Calculations on Hf₀.₅Zr₀.₅O₂ with the monoclinic P21/c structure, Tb acceptors on 12.5% of the cation sublattice, O-site vacancies (3.12%) providing charge compensation (unstressed, disorder represented by a single Hf₁₄Zr₁₄Tb₄O₆₂ quasirandom cell) with HSE06 hybrid DFT (remark: not checked against measurements) yield an orientationally averaged ε∞ of 4.28.

Calculations on one adsorbed ruthenium atom at a step with a triangular microfacet (B type) on the (111) surface of copper with transition-state theory on r²SCAN+rVV10 (remark: this method missed its lab check on barriers; the adatom is metastable, as it's lower once it enters or rearranges the surface) yield a step-edge diffusion hop rate per path along the lower side of the step at 25 °C of 19000 s⁻¹, a step-edge diffusion hop rate per path along the lower side of the step at 100 °C of 800000 s⁻¹, a step-edge diffusion hop rate per path along the lower side of the step at 250 °C of 5.8e+07 s⁻¹ and a step-edge diffusion hop rate per path along the lower side of the step at 400 °C of 6.3e+08 s⁻¹.